Pt2Mo in Immm by r2SCAN, from the optical spectrum -> conduction-electron plasma energy 6.07 eV
InTe in P6_3/mmc by r2SCAN+rVV10, from the optical spectrum -> conduction-electron plasma energy 4.85 eV
Hg5Cu7Rb10Te20 in P-4m2, wavelength: 555, thickness: 200 by r2SCAN, from the optical spectrum -> conduction-electron plasma energy 3.92 eV
In7Nb2C in P-3m1, wavelength: 633, thickness: 10 by PBEsol, from the optical spectrum -> conduction-electron plasma energy 5.42 eV
Tl4BaAs2 in Cmmm by r2SCAN+rVV10, from the optical spectrum -> conduction-electron plasma energy 4.35 eV
Tl4O in P-3m1, wavelength: 633, thickness: 10 by r2SCAN, from the optical spectrum -> conduction-electron plasma energy 5.55 eV
ScSn3 in Cmcm by r2SCAN, from the optical spectrum -> conduction-electron plasma energy 4.70 eV
MoPtAl in F-43m by r2SCAN, from the optical spectrum -> conduction-electron plasma energy 2.14 eV
PbTlPt in F-43m by r2SCAN, from the optical spectrum -> conduction-electron plasma energy 6.35 eV
NbBaN2 in P4/nmm by r2SCAN+rVV10, from the optical spectrum -> conduction-electron plasma energy 3.46 eV
CdPdMg2 in Fm-3m by r2SCAN, from the optical spectrum -> conduction-electron plasma energy 8.05 eV
CaMg7Pd in P312 by r2SCAN, from the optical spectrum -> conduction-electron plasma energy 5.30 eV
Ta3TiS8 in P-3m1 by r2SCAN, from the optical spectrum -> conduction-electron plasma energy 3.89 eV
PtAsS in P-6m2 by r2SCAN, from the optical spectrum -> conduction-electron plasma energy 1.94 eV
Pt4Sr2As3 in I-4m2 by r2SCAN, from the optical spectrum -> conduction-electron plasma energy 3.11 eV
NbTe4 in P4/mcc, wavelength: 633, thickness: 10 by r2SCAN, from the optical spectrum -> conduction-electron plasma energy 2.31 eV